| compound | symmetry | case | method | remark | principal ¹³⁹La hyperfine coupling of smallest magnitude [MHz] | intermediate-magnitude principal value of the ¹³⁹La hyperfine tensor [MHz] | ¹³⁹La A-tensor principal component (largest in magnitude) [MHz] |
|---|---|---|---|---|---|---|---|
| HfO2 | Pca21 | La on Hf's site next to Zr on Hf's site, charge 0, spin 1/2, about C1 symmetry, nucleus: La with 8 O at 2.29 to 2.97 Å, part of the defect, 2.32 Å from the atom with the most spin | HSE | a lower, rearranged state exists; the electron may be partly the host's own; the isotropic part lacks core polarization | 68.9 | 69.7 | 220 |
| hexagonal La₂O₃ | P3̄m1, trigonal | Si(La)-Oᵢ, charge 0, spin 1/2, about C1 symmetry, nucleus: La with 7 O at 2.35 to 2.74 Å, 2.64 Å from the atom with the most spin, mean of 2 alike | HSE | this charge is never the stable one; the isotropic part lacks core polarization | -8.87 | -11.2 | -13.6 |